Simulation summary

Calculations on the vacancy–calcium complex (Vac_O–Ca_Hf) in monoclinic HfO2 (P21/c) (charge -1, spin 1/2, on the O site with 3 Hf at a mean 2.08 Å, about C1 symmetry, nucleus: O with 3 Hf at 2.09 to 2.22 Å and 1 Ca at 2.33 Å, 4.52 Å from the atom with the most spin) with r2SCAN on HSE06 geometries (remark: in a test radical the isotropic part was over 25% off the all-electron value) yield a ¹⁷O Fermi contact term of -8.75 MHz and an anisotropic ¹⁷O hyperfine coupling constant b (A∥ = a + 2b) of -3.13 MHz. Calculations on Ca on Al's site next to interstitial H in alpha-Al2O3 (R-3c) (charge -1, spin 1/2, about C1 symmetry, nucleus: O with 3 Al at 1.84 to 1.92 Å, 1 H at 2.00 Å and 1 Ca at 2.29 Å, 2.0 Å from the atom with the most spin) with DD-PBE0 on HSE06 geometries (remark: this charge is never the stable one) yield a ¹⁷O Fermi contact term of -53.0 MHz, an anisotropic ¹⁷O hyperfine coupling constant b (A∥ = a + 2b) of -13.5 MHz, a C_Q(¹⁷O) of 3.31 MHz and a spin-up minus spin-down electron count in the atom's Voronoi cell of 0.073 electrons.